| Compound | Symmetry | Case | Theory | Result |
|---|---|---|---|---|
| monoclinic SrN6 | P21/m, no. 11 | ε_[100] = +1.5%, uniaxial | r²SCAN | longest Sr bond length in the first coordination shell 2.983 Å; average lateral strain -0.398 % |
| monoclinic Sr4CuAg3Zn2 | Cm, no. 8 | biaxial ε∥ = -1%, (001) plane | r²SCAN | longest Sr bond length in the first coordination shell 4.027 Å; strain perpendicular to the (001) plane 0.452 % |
| Sr12Si3GeO4 | Pm | +1.5% uniaxial strain along [001] | r²SCAN | longest Sr bond length in the first coordination shell 2.589 Å; average lateral strain -0.306 % |
| SrSc2S3O | Cmc21 | +0.75% biaxial strain in the (001) plane | HSE | longest Sr bond length in the first coordination shell 3.169 Å; strain perpendicular to the (001) plane -0.460 % |
| SrCaIrPtSn4 | Amm2 | +0.5% biaxial strain in the (001) plane | r²SCAN | longest Sr bond length in the first coordination shell 3.620 Å; strain perpendicular to the (001) plane -0.464 % |
| monoclinic SrMg4O5 | C2/m, no. 12 | biaxial ε∥ = +4.5%, (001) plane | r²SCAN | longest Sr bond length in the first coordination shell 2.455 Å; strain perpendicular to the (001) plane -6.415 % |
| orthorhombic Sr2Ta2O7 | Cmc21, no. 36 | biaxial ε∥ = +3%, (001) plane | r²SCAN | longest Sr bond length in the first coordination shell 2.939 Å; strain perpendicular to the (001) plane -1.943 % |
| monoclinic Sr2ZrBiO6 | P21/c, no. 14 | ε_[010] = +0.75%, uniaxial | r²SCAN | longest Sr bond length in the first coordination shell 2.975 Å; average lateral strain -0.225 % |
| orthorhombic SrPd5Ga2 | Immm, no. 71 | biaxial ε∥ = -1.2%, (100) plane | r²SCAN | longest Sr bond length in the first coordination shell 4.041 Å; strain perpendicular to the (100) plane 1.367 % |
| orthorhombic SrCa2Cr3Ni3P6 | F222, no. 22 | pressure: 6 GPa | r²SCAN | longest Sr bond length in the first coordination shell 3.251 Å; volume change -7.695 % |
| BaSr3O3 | Imm2 | -0.5% biaxial strain in the (001) plane | HSE | longest Sr bond length in the first coordination shell 2.468 Å |
| orthorhombic SrZrO3 | Pnma, no. 62 | biaxial ε∥ = +1%, (100) plane | HSE | longest Sr bond length in the first coordination shell 2.912 Å; strain perpendicular to the (100) plane -0.733 % |
| monoclinic Ba3SrAu2O | C2/m, no. 12 | ε_[010] = -0.5%, uniaxial | r²SCAN | longest Sr bond length in the first coordination shell 2.495 Å; average lateral strain 0.160 % |
| orthorhombic BaSrPbF6 | Imm2, no. 44 | - | HSE | longest Sr bond length in the first coordination shell 2.565 Å |
| orthorhombic Sr3C | Cmme, no. 67 | pressure: 0.5 GPa | r²SCAN | longest Sr bond length in the first coordination shell 4.479 Å; volume change -3.753 % |
| orthorhombic SrPdFeAs2 | F222, no. 22 | - | GGA-PBEsol | longest Sr bond length in the first coordination shell 3.480 Å |